* intermediate species in the vapor-phase ligand exchange of WH(O)₂Cl with AlH₃ producing WH₂(O)₂ and AlH₂Cl, singlet state, reacting bonds present: old W–Cl and new W–H only: ωB97X-D3(BJ) d(W–Cl) for the bond broken by the reaction 2.30 angstrom, MBO of the W–Cl bond that breaks in the reaction 1.04, d(Al–H) for the bond broken by the reaction 4.71 angstrom, MBO of the Al–H bond that breaks in the reaction 0.00, r_W–H (bond formed during the reaction) 1.70 angstrom, Mayer bond order of the W–H bond formed in the reaction 0.94
* intermediate species in the vapor-phase ligand exchange of WH₂(O)Cl₂ with BH₃ producing WH₃(O)Cl and BH₂Cl, spin singlet, original and newly formed bonds coexisting: ωB97X-D3(BJ) d(W–Cl) for the bond broken by the reaction 2.62 angstrom, MBO of the W–Cl bond that breaks in the reaction 0.34, d(B–H) for the bond broken by the reaction 1.30 angstrom, MBO of the B–H bond that breaks in the reaction 0.59, r_W–H (bond formed during the reaction) 1.89 angstrom, Mayer bond order of the W–H bond formed in the reaction 0.35
* post-reactive complex for WH₂Cl₄ + AlH₃ → WH₃Cl₃ + AlH₂Cl (ligand exchange, gas phase), total electron spin 0: ωB97X-D3(BJ) d(W–Cl) for the bond broken by the reaction 4.20 angstrom, MBO of the W–Cl bond that breaks in the reaction 0.00, d(Al–H) for the bond broken by the reaction 3.58 angstrom, MBO of the Al–H bond that breaks in the reaction 0.00, r_W–H (bond formed during the reaction) 1.68 angstrom, Mayer bond order of the W–H bond formed in the reaction 0.86
* homogeneous gas-phase protolytic reaction between WOCl₄ and CH₃CH₂OH producing WO(CH₃CH₂O)Cl₃ and HCl: ωB97X-D3(BJ) length of the reacting W–Cl bond in the first reactant 2.28 angstrom, Mayer bond order (MBO) of the reactive W–Cl bond in the first reactant 1.10, W Hirshfeld charge (first reactant) 0.69 e, length of the reacting H–O bond in the second reactant 0.96 angstrom, MBO of the reacting H–O bond in reactant 2 0.98
* the gas-phase ligand exchange WH2Cl4 + AlH3 → WH3Cl3 + AlH2Cl: ωB97X-D3(BJ) length of the reacting W–Cl bond in the first reactant 2.29 angstrom, Mayer bond order (MBO) of the reactive W–Cl bond in the first reactant 1.09, W Hirshfeld charge (first reactant) 0.48 e, length of the reacting Al–H bond in the second reactant 1.59 angstrom, MBO of the reacting Al–H bond in reactant 2 0.95, Hirshfeld charge on Al in the second reactant 0.49 e
* insertion channel of the gas-phase SiHCl + WO₂Cl₂ reaction leading to WO₂(SiHCl₂)Cl: ωB97X-D3(BJ) length of the reacting W–Cl bond in the first reactant 2.25 angstrom, Mayer bond order (MBO) of the reactive W–Cl bond in the first reactant 1.09, W Hirshfeld charge (first reactant) 0.78 e